Computed values

Task: estimate the r²SCAN result for an In atom (bonded to 5 O; 3.47 Å from the defect) at an O vacancy holding one H (charge +1; as H on metal; the missing O was bonded to 2 In and 2 Ga; nearest metals Ga at 1.9 Å, In at 2.2 Å, Ga at 2.6 Å, In at 2.8 Å and In at 3.5 Å) in a-InGaZnO$_4$ (cooling rate 270 K/ps) (remark: not checked against measurements; a learned potential made the glass; without the cell's charged background, about 0.2 eV higher per unit of positive charge; with the core hole its sign may differ).
Answer: In 1s binding energy shift without final-state effects, relative to the In average in the defect-free film 0.01 eV and ΔE$_B$(In 1s, initial state) with respect to the same site in the defect-free cell -0.10 eV